Simulation summary

* antiperovskite Lu3AlC: rev-vdW-DF2 density of states within about 0.2 eV of the Fermi energy 0.183 states/eV per atom
* Cu2CaGeS4 (I-42m): PET-OMAD-S (machine-learned potential) GH 19.44 GPa, Young's modulus (Voigt–Reuss–Hill average) 52.93 GPa, c11 109.9 GPa, c12 70.07 GPa, c13 56.91 GPa, c33 55.58 GPa